Simulation summary

formula	symmetry	functional	result
Li₂La₃I₅	P-3m1	r2SCAN+rVV10	average volume per atom 30 Å³/atom
Rb4Zr3Se14	C2/c	r2SCAN+rVV10	density 4.55 g/cm³; E_hull (compound itself excluded from the hull) -23 meV per atom; atomization energy per atom 4.01 eV/atom
NaRhSn	Pnma	DFT (PBEsol)	magnetic moment per atom 0.0 μB/atom
La₄C₃Br₂	C2/m	r2SCAN meta-GGA	density 5.89 g/cm³; atomization energy per atom 5.62 eV/atom; D(EF) 0.357 per eV per atom